DFT (PBEsol) predicts that Al5Zn [Pmma] has a near-Fermi-level density of states (DOS, window half-width ≈ 0.4 eV) of 0.395 states/eV per atom.
DFT (PBEsol) gives Ag3Cu8 [C2/m] a near-Fermi-level density of states (DOS, window half-width ≈ 0.4 eV) of 0.290 states/eV per atom.